DFT results

r2SCAN predicts that NaLiH4O2BrI (Pm) (remark: doubtful) has a hole mass (harmonic mean over directions) of 0.977 m_e.

r2SCAN gives GdGaO3 (No. 161) a hole mass (harmonic mean over directions) of 1.852 m_e, a shear modulus (Hill average) of 79.87 GPa, a Young's modulus (Hill average) of 204.3 GPa, a highest zone-centre vibration of the computed cell of 722.1 cm⁻¹, a largest spin moment on one atom of 6.924 μB and a Poisson's ratio (Hill average) of 0.279.

LDA gives Cs3HF2 (No. 164) (remark: doubtful) a hole mass (harmonic mean over directions) of 7.301 m_e.

LDA predicts that LaYV2O8 (No. 119) (remark: doubtful) has a hole mass (harmonic mean over directions) of 1.437 m_e.

TASK gives In2GaAlSb4 (No. 38) a hole mass (harmonic mean over directions) of 0.095 m_e.

PBEsol gives HfAuIn (No. 216) (remark: doubtful: two programs disagree under PBEsol) a hole mass (harmonic mean over directions) of 0.723 m_e.

N12 predicts that Sn4HgPbS2Te4 (Cm) (remark: doubtful) has a hole mass (harmonic mean over directions) of 0.518 m_e.

LDA predicts that Sn2Ge2STe3 (No. 160) has a hole mass (harmonic mean over directions) of 0.389 m_e.

LDA predicts that AlGa3CO4 (No. 9) has a hole mass (harmonic mean over directions) of 0.997 m_e.

r2SCAN predicts that Li2MgGeSe2S2 (No. 5) (remark: doubtful) has a hole mass (harmonic mean over directions) of 0.758 m_e.

GAM predicts that SrPb4Se5 (No. 71) has a hole mass (harmonic mean over directions) of 0.273 m_e.

rVV10 gives ordered CdI0.5Cl1.5 (No. 8) a hole mass (harmonic mean over directions) of 0.708 m_e, a shear modulus (Hill average) of 9.21 GPa, a Young's modulus (Hill average) of 24.12 GPa and a Poisson's ratio (Hill average) of 0.309.

PBEsol predicts that BaSrTiTe4 (No. 11) (remark: doubtful) has a hole mass (harmonic mean over directions) of 0.562 m_e.

mBJ predicts that Sr6PbO8 (No. 225) has a hole mass (harmonic mean over directions) of 5.958 m_e.

mTASK gives Y2In3Ga3P8 (P3m1) a hole mass (harmonic mean over directions) of 0.379 m_e.

MGGAC gives KRbTeSe (No. 156) a hole mass (harmonic mean over directions) of 1.396 m_e.